DFT results

At the GGA-PBEsol level, PbSi<sub>3</sub> [Pmmn] (at the lattice parameters of SnSi<sub>3</sub>) shows a DOS within ~0.2 eV of E<sub>F</sub> of 0.051 states/eV per atom.
According to r²SCAN, zircon-type ScPO4 [I41/amd] (+1.6% uniaxial strain along [100]) has a ΔE vs. the undeformed cell of 1.847 meV atom⁻¹ and a stress along the uniaxial loading direction (positive for tension) of 3.932 GPa.